triclinic SrCl4 [P-1]
functional: Boltzmann equation in the hybrid HSE06
mean relative phonon linewidth at room temperature (HSE06): 10.3 %

rhombohedral Sc2SiS [R-3m], temperature: 300
functional: Boltzmann equation in the hybrid HSE06
mean relative phonon linewidth at room temperature (HSE06): 0.7 %
coherence fraction κC/κL at room temperature (HSE06, BTE): 0.84 %

orthorhombic TlNbB2O6 [Pna2_1]
functional: Boltzmann equation in the hybrid HSE06
mean relative phonon linewidth at room temperature (HSE06): 9.4 %

monoclinic Bi2O2(SO4) [C2/c]
functional: Boltzmann equation in the hybrid HSE06
mean relative phonon linewidth at room temperature (HSE06): 10.6 %

Ca2Mn3O8 [C2/m], temperature: 300
functional: Boltzmann equation in the hybrid HSE06
mean relative phonon linewidth at room temperature (HSE06): 0.9 %
coherence fraction κC/κL at room temperature (HSE06, BTE): 2.06 %

cubic Mg3NiO4 [Pm-3m]
functional: Boltzmann equation in the hybrid HSE06
mean relative phonon linewidth at room temperature (HSE06): 0.9 %

alpha-NaMnO2, temperature: 300
functional: Boltzmann equation in the hybrid HSE06
mean relative phonon linewidth at room temperature (HSE06): 2.8 %
coherence fraction κC/κL at room temperature (HSE06, BTE): 2.15 %

CuCr2O4 [I41/amd]
functional: Boltzmann equation in the hybrid HSE06
mean relative phonon linewidth at room temperature (HSE06): 2.2 %

Gd3ScO6 [R-3], temperature: 300
functional: Boltzmann equation in the hybrid HSE06
mean relative phonon linewidth at room temperature (HSE06): 1.8 %
coherence fraction κC/κL at room temperature (HSE06, BTE): 4.13 %

rhombohedral LaCr3(BO3)4 [R32]
functional: Boltzmann equation in the hybrid HSE06
mean relative phonon linewidth at room temperature (HSE06): 0.9 %